DFT results

We ran DFT-r2SCAN on AuCuSb2Se4 (space group I-4, #82) and found that its mass per unit volume is 5.951 g/cm3, its mean NN distance is 2.539 angstrom, its unit cell dimension a is 6.014 angstrom, its lattice parameter c is 12.65 angstrom and its average distance from the Sb site to its 4 nearest neighbors is 2.793 angstrom.
When Sc2MnNiAu8 (space group I4/mmm, #139) is calculated with DFT-r2SCAN, the mass per unit volume is 14.22 g/cm3, the mean NN distance is 2.793 angstrom, the unit cell dimension a is 4.909 angstrom, the lattice parameter c is 17.25 angstrom and the average distance from the Ni site to its 10 nearest neighbors is 2.807 angstrom.
When LaCuOS (space group Cmme, #67) is calculated with DFT-HSE06, the mass per unit volume is 5.661 g/cm3, the mean NN distance is 2.277 angstrom, the unit cell dimension a is 5.703 angstrom, the unit-cell edge length b is 5.739 angstrom, the lattice parameter c is 8.981 angstrom and the average distance from the Cu site to its 2 nearest neighbors is 2.188 angstrom. Measurements on LaCuOS (P4/nmm) find a density of 6.14 g/cm³ (measured density).
We ran DFT-r2SCAN on Mg2Y2Ag3Au (space group I4mm, #107) and found that its mass per unit volume is 7.423 g/cm3, its mean NN distance is 2.933 angstrom, its unit cell dimension a is 4.881 angstrom, its lattice parameter c is 14.03 angstrom, its mean interatomic distance between gold and its 14 nearest neighbouring atoms is 3.200 angstrom and its mean interatomic distance between silver and its 14 nearest neighbouring atoms is 3.209 angstrom.